Compound & System & Theory & Remark & Result \\
\hline
SiH2Cl2 adsorbed on graphite(0001) & adsorbed without dissociation, 0.77/nm² & r²SCAN+rVV10 & - & slab deformation energy 0.00 eV; adsorbate deformation energy 0.00 eV; E_int between the deformed adsorbate and surface -0.37 eV; nonlocal vdW term of the adsorption energy -0.27 eV; adsorption-induced change in zero-point energy 0.01 eV; highest-frequency harmonic mode of the adsorbate 2274 cm^-1 \\
SiMe4 adsorbed on bare hexagonal La2O3(0001) & adsorbed without dissociation, 0.83/nm² & r²SCAN+rVV10 & - & slab deformation energy 0.01 eV; adsorbate deformation energy 0.01 eV; E_int between the deformed adsorbate and surface -0.50 eV; nonlocal vdW term of the adsorption energy -0.29 eV \\
iPrOH adsorbed on α-cristobalite SiO2(101) with 4.9 F per nm² & coverage 0.61 per nm², intact & r²SCAN+rVV10 & - & slab deformation energy 0.07 eV; adsorbate deformation energy 0.01 eV; E_int between the deformed adsorbate and surface -0.62 eV; nonlocal vdW term of the adsorption energy -0.23 eV \\
NH2 adsorbed on Si(111), with one OH on each top Si atom & coverage 0.87 per nm², intact & r²SCAN+rVV10 & an idealized termination & slab deformation energy 1.57 eV; adsorbate deformation energy 0.02 eV; E_int between the deformed adsorbate and surface -3.49 eV; nonlocal vdW term of the adsorption energy -0.17 eV; adsorption-induced change in zero-point energy 0.22 eV; highest-frequency harmonic mode of the adsorbate 3449 cm^-1 \\
SiHMe3 adsorbed on fluorinated rutile TiO2(110), with 5.2 terminal F and 5.2 bridging F per nm² & adsorbed without dissociation, 0.87/nm² & r²SCAN+rVV10 & the surface is metastable, as it has a lower form; at best metastable, as a reacted form is lower in r2SCAN+rVV10 & slab deformation energy 0.00 eV; adsorbate deformation energy 0.00 eV; E_int between the deformed adsorbate and surface -0.34 eV; nonlocal vdW term of the adsorption energy -0.26 eV \\
SiH2(NEt2)2 adsorbed on fluorinated β-Ga2O3(010), with 2.9 terminal F and 8.7 bridging F per nm² & adsorbed without dissociation, 0.49/nm² & r²SCAN+rVV10 & the surface is metastable, as it has a lower form & slab deformation energy 2.14 eV; adsorbate deformation energy 2.84 eV; E_int between the deformed adsorbate and surface -7.35 eV; nonlocal vdW term of the adsorption energy -0.92 eV \\
Ta(NMe2)5 adsorbed on bare β-Si3N4(0001) & adsorbed without dissociation, 0.67/nm² & r²SCAN+rVV10 & the surface is metastable, as it has a lower form; at best metastable, as a reacted form is lower in r2SCAN+rVV10 & slab deformation energy 2.08 eV; adsorbate deformation energy 4.36 eV; E_int between the deformed adsorbate and surface -10.53 eV; nonlocal vdW term of the adsorption energy -1.18 eV \\
Ru(acac)3 adsorbed on amorphous HfO2 with 6.7 OH per nm² & adsorbed without dissociation, 0.42/nm² & r²SCAN+rVV10 & partly dissociated, with a bond stretched by over 18%; one small patch, and a learned potential made the glass & slab deformation energy 1.03 eV; adsorbate deformation energy 2.24 eV; E_int between the deformed adsorbate and surface -4.99 eV; nonlocal vdW term of the adsorption energy -1.29 eV \\
MgCp2 adsorbed on bare In0.5Ga0.5As(110) & adsorbed without dissociation, 0.69/nm² & r²SCAN+rVV10 & partly dissociated, with a bond stretched by over 18%; the alloy is an ordered stand-in & slab deformation energy 0.61 eV; adsorbate deformation energy 1.71 eV; E_int between the deformed adsorbate and surface -3.32 eV; nonlocal vdW term of the adsorption energy -0.55 eV \\
PH3/AlN(0001) with OH and H2O on the top-layer Al atoms in a 3:1 ratio & adsorbed without dissociation, 1.00/nm² & r²SCAN+rVV10 & the slab has an unscreened polarization field; the surface is metastable, as it has a lower form & slab deformation energy 0.05 eV; adsorbate deformation energy 0.00 eV; E_int between the deformed adsorbate and surface -0.29 eV; nonlocal vdW term of the adsorption energy -0.12 eV; adsorption-induced change in zero-point energy 0.05 eV; highest-frequency harmonic mode of the adsorbate 2431 cm^-1 \\
acetic acid adsorbed on Ge(110), with one H on each top Ge atom & coverage 0.74 per nm², intact & r²SCAN+rVV10 & - & slab deformation energy 0.01 eV; adsorbate deformation energy 0.00 eV; E_int between the deformed adsorbate and surface -0.28 eV; nonlocal vdW term of the adsorption energy -0.15 eV \\